PBEsol+DMFT gives a (110)-oriented film of WTiO4 (about 7 Å thick ({100} on the underlying tetragonal axes), with Te for the outermost O) a largest lasting moment of a d shell in the paramagnet of 0.091 μB and a largest instantaneous moment of a d shell of 1.372 μB.

DFT-HSE06 predicts that Zn-site Bi in ZnSiO3 ilmenite (1 in 8) has a calculated widest gap near the Fermi level of 4.305 eV and a calculated gap between filled and empty levels of 0.000 eV.

PBEsol+DMFT predicts that Sn-site Rh (6-fold site) in Pt2Sn3 in P63/mmc, #194 (5.56% Rh) has a largest lasting moment of a d shell in the paramagnet of 0.194 μB and a largest instantaneous moment of a d shell of 1.231 μB.

DFT-PBEsol gives MgY2CrB in P4/mmm, #123 a volume of 21 Å³ per atom.

DFT-r2SCAN gives Zr6RuIn in R-3, #148 a lattice constant a of 8.210 Å, a lattice constant c of 8.887 Å, a density of 7.328 g/cm³, a mean distance to the nearest neighbour of 2.766 Å and a shortest distance between two atoms of 2.710 Å.

DFT-PBEsol gives SrRuSn3 in I4mm (remark: doubtful: the cell is unstable against strain in DFT) an elastic constant C11 of 54.28 GPa, an elastic constant C12 of 95.67 GPa, an elastic constant C13 of 60.99 GPa, an elastic constant C33 of 104.2 GPa and an elastic constant C44 of 18.29 GPa.

AM05 predicts that LaInZnTeSe2 in Pm, #6 (remark: doubtful: it includes the strain energy of another functional's geometry) has an energy of mixing from LaInZnTe3 and LaInZnSe3 in the P21/m structure of -1.212 meV/atom.

DFT-r2SCAN gives O-site H in cubic perovskite SrSiO3 (1 in 24) a lattice constant a of 3.678 Å, a mean distance from the doped site to its 2 nearest neighbours of 1.953 Å and a change in volume per atom of 1.656 %.

r2SCANh predicts that a neutral Ge vacancy (next to 2 Ge and 2 Si) in SiGe in P-4m2, #115 (64-atom cell) has a largest spin moment on one atom of 0.155 μB.

rev-vdW-DF2 predicts that the (0001) surface of Au2Sn3 in P63/mmc (19.7 Å film) has a work function of 4.4 eV.

HISS predicts that a sheet of CaO4Cl2 in Ccce (2 layers) has a calculated smallest direct gap of 5.614 eV.

DFT-r2SCAN gives P-site C (site 3 of 5) in Nb8AsP7 in Amm2, #38 (1 in 14) a density of states within about 0.4 eV of the Fermi level of 0.328 states/eV per atom.